Calculated properties

Compound & Symmetry & System & Functional & Remark & Result \\
\hline
Pb2Cu2CoO2S2 & I4/mmm, tetragonal & - & HSE06 & - & highest spin moment of any atom 2.443 μ_B \\
α-PbO & - & uniaxial [110] strain of +2% & r²SCAN+rVV10 & - & average transverse strain -0.795 % \\
SrCuSe2 & Cmcm & -1.2% biaxial strain in the (001) plane & r²SCAN & - & lattice parameter along the a axis 4.235 Å; unit cell dimension b 20.20 Å; unit-cell edge length c 4.820 Å; ρ_calc 4.980 g cm⁻³; average nearest-neighbor distance ⟨d_NN⟩ 2.514 Å; shortest Cu nearest-neighbour distance 2.319 Å \\
intermetallic Gd2Cu2AlGa5 & Amm2, orthorhombic & - & HSE06 & - & N(E) within ~0.2 eV of E_F 0.208 states/eV per atom; highest spin moment of any atom 7.104 μ_B \\
potassium lithium iridium hydride (KLi2IrH6) & P-3m1, trigonal & - & SG4 & without LO-TO splitting & top zone-centre optical mode 2066 cm^-1 \\
zinc hafnium niobium carbide (ZnHfNbC) & P2/m, monoclinic & with the lattice vectors of MgHfNbC & PBEsol & - & N(E) within ~0.2 eV of E_F 0.574 states/eV per atom; polycrystalline shear modulus in the Voigt-Reuss-Hill approximation 53.89 GPa; Young's modulus (Voigt–Reuss–Hill average) 131.9 GPa; Poisson's ratio ν_H in the Hill approximation 0.224; polycrystalline longitudinal elastic wave velocity v_l 4.169 km/s; transverse sound velocity v_t of the polycrystalline aggregate 2.486 km/s \\
Pb7Se3Te4 & R-3m, rhombohedral & R-3m site ordering, fraction of unlike pairs = 43% & HSE06 & doubtful: it includes the strain energy of another functional's geometry & energy relative to the R3m ordering 0.149 meV/atom \\
4H-Ag & P63/mmc, hexagonal & uniaxial [0001] strain of -3% & PBEsol & - & N(E) within ~0.2 eV of E_F 0.271 states/eV per atom; average v_F 13.54 10⁵ m/s \\
Hg3Bi3Te5Se & Cm & - & PBEsol & doubtful: the cells may differ in a second way, such as a distortion that only some of them made, so their differences needn't come from the stated change & computed band-gap energy 0.00 eV \\
intermetallic FeNiCu2 & I-4m2, tetragonal & - & PBEsol & without LO-TO splitting & top zone-centre optical mode 279 cm^-1 \\
intermetallic FeAl & Pm-3m, cubic & uniaxial [110] strain of +2% & r²SCAN & - & magnetic moment 0.41 μB/atom \\
Ge3S5Se & R3, rhombohedral & - & r²SCAN+rVV10 & - & electron effective mass m* 0.35 m0 \\
IrBO3 & R-3c, rhombohedral & - & r²SCAN & - & stiffness matrix element C33 239.7 GPa; stiffness matrix element C44 137.7 GPa; Poisson's ratio ν_H in the Hill approximation 0.308; polycrystalline longitudinal elastic wave velocity v_l 6.606 km/s; transverse sound velocity v_t of the polycrystalline aggregate 3.483 km/s; Debye temperature from elastic constants 551.5 K \\
CsHgZn3As3 & Pmm2 & - & PBEsol+D3 & - & mean atomic volume 23.2 Å^3/atom \\
intermetallic CaMgSn2Al & I-4m2, tetragonal & - & r²SCAN & - & ρ_calc 4.226 g cm⁻³; average nearest-neighbor distance ⟨d_NN⟩ 2.975 Å; lattice parameter along the a axis 4.400 Å; unit-cell edge length c 13.35 Å; average distance from the Sn site to its 5 nearest neighbors 2.890 Å \\
C5H7Cl2N5 & Pnma, orthorhombic & - & LDA & doubtful: it includes the strain energy of another functional's geometry & formation enthalpy -0.43 eV/atom \\
Zr3Mn2Pd & P4/mmm & - & BEEF-vdW & doubtful: it includes the strain energy of another functional's geometry & formation enthalpy -0.31 eV/atom \\
VPt3Se6Te2 & P3m1, trigonal & uniaxial [11-20] strain of -2% & r²SCAN+D3(BJ) & doubtful: the cells may differ in a second way, such as a distortion that only some of them made, so their differences needn't come from the stated change & N(E) within ~0.4 eV of E_F 0.334 states/eV per atom \\
C14H14N4O6 & P-1, triclinic & uniaxial [010] strain of -2.4% & HSE06+D3 & - & computed lowest direct band-gap energy E_dir 3.651 eV; energy relative to the unstrained structure 0.272 meV/atom; uniaxial stress (tension positive) -0.361 GPa \\
intermetallic Y5LiIn4 & P4/mmm, tetragonal & - & PET-OMat-S (machine-learned potential) & without LO-TO splitting & top zone-centre optical mode 326 cm^-1 \\
intermetallic Mo3Pt4Co & Cmm2, orthorhombic & - & r²SCAN & - & bulk modulus 270 GPa \\
Zn7Se6Te & R3m, rhombohedral & - & WC & - & electron effective mass m* 0.09 m0 \\
lithium niobium oxide (Li7NbO6) & R3, rhombohedral & - & r²SCAN & - & mean atomic volume 9.1 Å^3/atom \\
In4AlP3Bi2 & I-4m2, tetragonal & - & MACE-MPA-0 (machine-learned potential) & - & formation enthalpy -0.10 eV/atom \\
intermetallic Nb2Co3 & I4/mmm, tetragonal & - & PET-OMat-S (machine-learned potential) & - & lowest zone-centre optic mode frequency (negative when imaginary) 115.1 cm^-1 \\
CrAs2 & Pnnm & spins up-up-down-down & vdW-DF-cx & - & computed band-gap energy 0.00 eV \\
MgHg4SeTe4 & R3m & - & PET-OMat-S+D3(BJ) (machine-learned potential) & without LO-TO splitting & top zone-centre optical mode 260 cm^-1 \\
Ti8SnGeN4O2 & Imm2, orthorhombic & (001) biaxial strain, ε = -2.4% & PBEsol & - & N(E) within ~0.4 eV of E_F 0.481 states/eV per atom; energy relative to the unstrained structure 16.72 meV/atom; average in-plane stress (σ_xx + σ_yy)/2 (tensile > 0) -10.07 GPa \\
HgAsSb & P3m1, trigonal & - & r²SCAN & doubtful: it relaxed to a cell whose proportions differ from the given one's by over 8% & lowest zone-centre optic mode frequency (negative when imaginary) 47.56 cm^-1 \\
beryllium zinc selenide (BeZn3Se4) & P-43m, cubic & uniaxial [001] strain of -3% & r²SCAN & - & electron effective mass m* 0.16 m0 \\
yttrium lutetium aluminum oxide (YLuAl2O6) & P-3m1, trigonal & uniaxial [1-100] strain of +2% & vdW-DF-C09 & - & computed lowest direct band-gap energy E_dir 3.881 eV \\
HfZrTiNi4As3P & Pm, monoclinic & (001) biaxial strain, ε = +1% & r²SCAN & - & lattice parameter along the a axis 6.330 Å; unit cell dimension b 3.746 Å; unit-cell edge length c 7.079 Å; ρ_calc 7.997 g cm⁻³; average nearest-neighbor distance ⟨d_NN⟩ 2.421 Å; shortest As nearest-neighbour distance 2.362 Å \\